formula & space group & case & theory & calculated Eg [eV] \\
\hline
TaRhAl2 & P4/mmm & (110) face, film thickness 12.4 Å & HSEsol & 0.00 \\